{"formula": "bare (111)-oriented aluminum surface", "case": "ordered monolayer of the sulfonic acid C8H18O3S (R-SO3H → RSO3* + ½ H2, R = octyl), 1-molecule cell, 4.84 molecules/nm²", "xc": "optB88-vdW on rev-vdW-DF2 geometries", "remark": "not checked against measurements; a thicker slab binds a little more weakly", "reaction energy per molecule (from the uncoated surface and the gas, negative if favourable) [eV]": -3.04}
{"formula": "near-interface Ga dangling bond (three N neighbours) with an extra Cl, SiO2 on GaN(1-100)", "case": "d_int = 0.6 Å (in GaN, from interface #1)", "xc": "HISS", "remark": "one site in one model; the site was built around H, so may be tight; a lower structure may be missing; the passivant also bonds to other atoms; its depth differs with its charge; not checked against measurements", "binding energy (positive if bound) relative to a free Cl atom (Fermi level at the VBM of GaN) [eV]": 0.86}
{"formula": "zincblende indium(III) phosphide", "case": "V_P–Sn_In center, charge +1, spin 1/2, about Cs symmetry, nucleus: P with 4 In at 2.55 to 2.58 Å, 2.55 Å from the atom with the most spin, mean of 2 alike", "xc": "HSE06 hybrid DFT", "remark": "this charge is never the stable one; the isotropic part lacks core polarization", "isotropic ³¹P hyperfine coupling a [MHz]": 93.0, "axial ³¹P hyperfine coupling b (A∥ = a + 2b) [MHz]": 16.1}
{"formula": "polar o-Hf0.5Zr0.5O2 co-doped on the cation sublattice with Mg (6.25%) and W (6.25%)", "case": "zero pressure, one Hf14Zr14Mg2W2O64 SQS", "xc": "DFT-LDA", "remark": "not checked against measurements", "Hill bulk modulus [GPa]": 215, "Hill shear modulus [GPa]": 107}
{"formula": "initial complex formed between WCl3F2 and HF in the gas phase before protolytic cleavage to WCl2F3 and HCl", "case": "calculated as a doublet", "xc": "r²SCAN-D4//ωB97X-D3(BJ)", "remark": "not checked against measurements; strong spin-orbit coupling is left out", "enthalpy at 298 K relative to the separated reactants [kJ/mol]": -50.7}
{"formula": "exchange reaction ZrF4(g) + GeH4(g) → ZrHF3(g) + GeH3F(g)", "xc": "r²SCAN-D4//ωB97X-D3(BJ)", "remark": "not checked against measurements", "reaction enthalpy at 298 K [kJ/mol]": 173.5}
{"formula": "Ge(110) surface with each topmost Ge atom bonded to one H atom", "case": "etch step (*Ge)(*GeH)2GeH + HCl(g) → (*GeH)2GeHCl + *GeH (HCl breaking the Ge-Ge back bond), simulation cell of 1.36 nm²", "xc": "transition-state theory on HSE06-D3(BJ)//r²SCAN+rVV10", "remark": "r2SCAN+rVV10 missed its lab check on barriers", "log10 of the rate of crossing the barrier in s⁻¹ (from the gas at 1 Torr, per free site, 25 °C)": -27.9, "log10 of the rate of crossing the barrier in s⁻¹ (from the gas at 1 Torr, per free site, 250 °C)": -14.5, "log10 of the rate of crossing the barrier in s⁻¹ (from the gas at 1 Torr, per free site, 600 °C)": -7.2, "log10 of the rate constant of crossing the barrier in s⁻¹ (from the adsorbed state, 25 °C)": -21.7, "log10 of the rate constant of crossing the barrier in s⁻¹ (from the adsorbed state, 250 °C)": -7.3}
{"formula": "diamond cubic Si", "sg": "Fd-3m", "case": "Au on Si's site next to interstitial Mn, charge +1, spin 3/2, about C3v symmetry, nucleus: Si with 3 Si at 2.35 to 2.37 Å, 1 Au at 2.50 Å and 1 Mn at 2.72 Å, 2.72 Å from the atom with the most spin, mean of 3 alike", "xc": "PBEsol on HSE06 geometries", "remark": "may be spin-contaminated; sensitive to the k-mesh; the isotropic part lacks core polarization", "isotropic ²⁹Si hyperfine coupling a [MHz]": 14.8, "axial ²⁹Si hyperfine coupling b (A∥ = a + 2b) [MHz]": 4.43}
{"formula": "monoclinic gallium(III) oxide", "case": "Li_Ga–Al_Ga center, charge +1, spin 3/2, on the Ga site with 4 O at a mean 1.84 Å and the Ga site with 6 O at a mean 2.00 Å, about C1 symmetry, nucleus: Al with 6 O at 1.87 to 2.02 Å, part of the defect, 1.94 Å from the atom with the most spin", "xc": "PBEsol on HSE06 geometries", "remark": "the ground state is unsure; the isotropic part lacks core polarization", "isotropic ²⁷Al hyperfine coupling a [MHz]": -7.36, "axial ²⁷Al hyperfine coupling b (A∥ = a + 2b) [MHz]": 0.30}
{"formula": "2H-molybdenum disulphide", "sg": "P6_3/mmc, no. 194", "case": "W_Mo–N_S center, 2H polytype, lattice fixed to experiment, defect charge -1, point group Cs", "xc": "DFT (PBEsol)", "bond length N-W (at the defect) [Å]": 1.998}
{"formula": "amorphous mixed oxide of indium, gallium and zinc in the atomic proportions 5:1:6", "case": "13 O atoms (those within 4 Å of the defect) at an O vacancy (charge 0; the missing O was bonded to 4 Zn; nearest metals Zn at 1.6 Å, Zn at 1.6 Å, Zn at 1.7 Å, Zn at 2.1 Å and Ga at 3.5 Å)", "xc": "r2SCAN meta-GGA", "remark": "not checked against measurements; a learned potential made the glass", "mean initial-state O 1s binding-energy shift (relative to the same atoms without the defect) [eV]": -0.09}
{"formula": "the gas-phase reaction Ir(Me-amd)(cod) → Ir(cod) + Me-amd", "case": "Me-amd: N,N'-dimethylacetamidinato, cod: 1,5-cyclooctadiene", "xc": "a collision-limit estimate on CCSD(T)//PBE0-D3(BJ)", "remark": "not checked against measurements; the program warned about an electronic state", "log10 of an upper bound on the high-pressure rate constant in s⁻¹ (200 °C)": -31.4, "log10 of an upper bound on the high-pressure rate constant in s⁻¹ (300 °C)": -22.3, "log10 of an upper bound on the high-pressure rate constant in s⁻¹ (400 °C)": -15.8}
{"formula": "P substituting for Si at the coincidence interface of tetragonal MoSi2(110) with two sheets of graphene", "case": "one solute atom per 0.71 nm², matched at 4:13 surface cells, rotated by 13.9°, graphene strained by 2.1% and 1.8%", "xc": "rev-vdW-DF2", "remark": "not checked against measurements; an idealized interface, with no sites tried inside the graphene", "segregation energy from a substitutional site in bulk MoSi2 (negative if bound) (most stable site) [eV]": -0.39}
{"formula": "cubic diamond (carbon)", "case": "Hg_C, charge -1, spin 1/2, about C3v symmetry, nucleus: C with 3 C at 1.48 to 1.51 Å and 1 Hg at 1.92 Å, 3.12 Å from the atom with the most spin, mean of 3 alike", "xc": "PBEsol on HSE06 geometries", "remark": "a mean over unlike nuclei or directions", "isotropic ¹³C hyperfine coupling a [MHz]": 1.54, "axial ¹³C hyperfine coupling b (A∥ = a + 2b) [MHz]": 5.95, "net spin on the atom (in its Voronoi cell) [electrons]": 0.048}
{"formula": "clean c-TaN(100) with a distorted structure", "case": "surface N atom (bonded to 4 Ta, and to Si of the adsorbate; 0.3 Å above the adsorbate-free surface's top heavy atom) beside intact adsorbed Si2Cl6, adsorbate coverage of 0.65 per nm²", "xc": "PBEsol ΔSCF on r²SCAN+rVV10 geometries", "remark": "its lab check passed, but had no case like this; the thin slab distorts; the surface is metastable, as it has a lower form; partly dissociated, with a bond stretched by over 18%; the slab is probably too thin, so it may be 0.4 eV off", "core-level N 1s binding energy (from the Fermi level, calibrated to one measured line) [eV]": 398.16, "core-level N 1s binding-energy shift (relative to the substrate's own line) [eV]": -0.48}
{"formula": "β-phase Si3N4 (0001) surface with areal densities of 6.0 NH2/nm² and 6.0 NH/nm²", "case": "band of the symmetric N-H stretch of weakly hydrogen-bonded NH2 bonded to Hf and Si (the lower in wavenumber of 2 such; one mode per cell) at the reacting site before the step N-HfCl(NH2)2* + NH3 → N-Hf(NH2)3* + HCl (earlier: HfCl4 binds at N-H and loses Cl as HCl, then NH3 replaces the grafted group's Cl with NH2, releasing HCl (twice)), in-plane cell area of 1.5 nm²", "xc": "r²SCAN+rVV10", "remark": "such values missed their lab check in r2SCAN+rVV10; rough for a hydrogen-bonded group", "anharmonic wavenumber (Morse estimate) [cm-1]": 3220}
{"formula": "gas-phase protolytic ligand exchange between AlH(CH3)2 and HN(CH3)2 forming Al(N(CH3)2)(CH3)2 and H2", "xc": "r²SCAN-D4//ωB97X-D3(BJ)", "reaction enthalpy at 298 K [kJ/mol]": -93.3}
{"formula": "Si(OH)2F-OSi(OH)3 (SiO2 cluster model) + H2O at TS1 of aqueous Si-O bond cleavage", "case": "4 further explicit waters, in pure water, associative path; at this point: Si-O forms", "xc": "B3LYP-D4/C-PCM", "Si-O distance (bond to the leaving group) [Å]": 1.619, "magnitude of the imaginary frequency [cm-1]": 162, "Si-O distance (forming bond) [Å]": 2.266, "angle between the forming bond and the bond to the leaving group [degrees]": 86}
{"formula": "CH2CCHCCH(ads) → CH2CCHC(ads) + CH(ads) on ScSi(010) (Sc/Si termination, cell axes c < a < b)", "xc": "rev-vdW-DF2", "C-C distance in the transition state (breaking bond) [Å]": 2.12, "magnitude of the transition state's imaginary frequency (rigid slab) [cm-1]": 331, "net Bader charge on the adsorbate in the transition state [e]": -3.12, "zero-point correction to the forward barrier [eV]": -0.09}
{"formula": "F at the Σ5 (001) twist grain boundary in fcc Cu", "case": "one solute atom per 0.64 nm²", "xc": "r2SCAN meta-GGA", "remark": "only its sign was checked against measurements", "Rice-Wang change in the work of separation per solute atom (negative if embrittling) (solute left where the cleavage finds it) [eV]": -1.46, "change in the work of separation per area (solute left where the cleavage finds it) [J/m²]": -0.37}
{"formula": "the aqueous cleavage of the Si-F bond of Si(SiH3)3-F (a cluster model of silicon after a halogen's etch) by water", "case": "2 further explicit waters, in pure water, associative path", "xc": "PBE0-D3(BJ)/SMD//B3LYP-D4", "remark": "this method missed its lab check", "Gibbs energy of the reactant complex relative to the separated reactants (25 °C) [kJ/mol]": 22.6, "Gibbs energy of the first transition state relative to the separated reactants (Si-O forms, 25 °C) [kJ/mol]": 72.9, "Gibbs energy of the first intermediate relative to the separated reactants (adduct, 25 °C) [kJ/mol]": 67.3, "Gibbs energy of the second intermediate relative to the separated reactants (adduct, 25 °C) [kJ/mol]": 74.2, "Gibbs energy of the third transition state relative to the separated reactants (Si-F breaks and 2 H transfers, 25 °C) [kJ/mol]": 75.7, "Gibbs energy of the product complex relative to the separated reactants (25 °C) [kJ/mol]": 22.3}
{"formula": "Mo(110) with no preadsorbed species", "case": "band of the symmetric Mo-N stretch of NH2 bonded to two Mo (2 modes per cell) at the reacting site after the step N2H4 → NH2* + NH2* (N2H4 dissociates at its N-N bond), in-plane cell area of 1.1 nm²", "xc": "DFT (PBEsol)", "remark": "such values missed their lab check in r2SCAN+rVV10; the product may have lower forms", "harmonic wavenumber (intensity-weighted mean) [cm-1]": 514}
{"formula": "W diffusing along the Ir(111)/TiN(111) CSL interface (Ti termination)", "case": "16:13 supercell match, relative rotation 13.9°, with the strain (0.8% and 0.8%) applied to TiN", "xc": "r2SCAN meta-GGA", "remark": "this method missed its lab check; an idealized interface; metastable, as the host can rebuild around the defect", "energy of the pair of substitutional W and a vacancy on Ir sites above the most stable state of W there [eV]": 1.22}
{"formula": "amorphous GeSe", "case": "one H2 molecule, at one cell's bottleneck, in a ring of 9 Ge and 4 Se atoms, centred 1.87 Å from the nearest atom of the undisturbed glass, closest contact H to Se 2.27 Å", "xc": "rev-vdW-DF2 on r²SCAN+rVV10 geometries", "remark": "not checked against measurements; a learned potential made the glass", "barrier to permeation (highest point of the easiest path through the glass, relative to the free gas) [eV]": 0.69, "barrier to diffusion (highest point of the easiest path through the glass, relative to the lowest site) [eV]": 0.50}
{"formula": "V_As near the HfO2/InAs(001) interface (In-terminated InAs)", "case": "d = 1.9 Å from interface 1 on the InAs side, upper InAs (001) face with cation termination contacting HfO2, 4×In coordination", "xc": "TASK", "remark": "one site in one model; one charge is only metastable; includes a wider rearrangement of the stack; not converged with the cell's size; the same calculation in HSE06 missed its lab check", "transition level above valence band of InAs (+1/-1) [eV]": 0.59, "transition level above valence band of InAs (-1/-2) [eV]": 1.05, "transition level above valence band of InAs (-1/-3) [eV]": 0.97, "transition level above valence band of InAs (-2/-3) [eV]": 0.89, "transition level above valence band of InAs (-3/-4) [eV]": 2.04}
{"formula": "wurtzite AlN with Sr on 4.17% of the cation sites and Si on 4.17% of the cation sites", "case": "stress-free, one quasi-random Al44Sr2Si2N48 cell, uniform polarization reversal through the layered hexagonal structure", "xc": "HSE06 on r²SCAN+rVV10 geometries", "computed band gap (at the transition state) [eV]": 4.12}
{"formula": "wurtzite aluminum nitride", "case": "Y_Al–Mg_Al center, charge 0, spin 1/2, about Cs symmetry, nucleus: Mg with 4 N at 1.98 to 2.12 Å, part of the defect, 2.12 Å from the atom with the most spin", "xc": "r²SCAN on HSE06 geometries", "remark": "the isotropic part lacks core polarization", "isotropic ²⁵Mg hyperfine coupling a [MHz]": 3.65, "axial ²⁵Mg hyperfine coupling b (A∥ = a + 2b) [MHz]": -0.43}
{"formula": "(101) surface of α-cristobalite SiO2 with 4.9 Q³ silanols/nm²", "case": "band of the O-H stretch of hydrogen-bonded OH bonded to In and Si (one mode per cell) at the reacting site after the step In-O-H* + HfCl4 → In-O-HfCl3* + HCl (earlier: InMe3 binds at O-H and loses Me as CH4, then H2O replaces the grafted group's Me with OH, releasing CH4 (twice)), in-plane cell area of 1.6 nm²", "xc": "r²SCAN+rVV10", "remark": "such values missed their lab check in r2SCAN+rVV10; the product may have lower forms", "harmonic wavenumber [cm-1]": 3259, "harmonic wavenumber with D in place of H [cm-1]": 2378}
{"formula": "rhodium metal", "sg": "Fm-3m, no. 225", "case": "randomly distributed I_Rh substitutional defects, defect-to-lattice-site ratio 2.9:100, frozen ions, orientationally averaged", "xc": "r²SCAN + Kubo-Greenwood on PBEsol geometries", "residual resistivity [μΩ cm]": 12.5, "residual resistivity per defect concentration [μΩ cm per % of sites]": 4.3}
{"formula": "a single In adatom on TiN(111), with a full layer of F in the places of the next N", "xc": "RPBE", "remark": "the same calculation in r2SCAN+rVV10 missed its lab check on metal adatoms; an idealized termination", "adsorption energy from the free atom (negative if bound) [eV]": -0.742}
{"formula": "N_O near the Al2O3/Al0.25Ga0.75N(0001) interface", "case": "0.7 Å from interface 1 into the amorphous Al2O3 layer, Ga-polar Al0.25Ga0.75N(0001) in contact with a-Al2O3, site with 2 Al, 1 Ga nearest neighbours", "xc": "HSE06 hybrid DFT", "remark": "one site in one model; a lower electronic state wasn't relaxed; this method missed its lab check", "effective correlation energy U (charge +2) [eV]": 0.29}
{"formula": "monoclinic (P21/c) Hf0.5Zr0.5O2 with La on 3.12% of the cation sites and H on 1.56% of the anion sites", "case": "stress-free, one quasi-random Zr16Hf15LaO63H cell", "xc": "r²SCAN+rVV10", "monoclinic angle [degrees]": 98.9, "volume per cation site [Å³]": 34.94}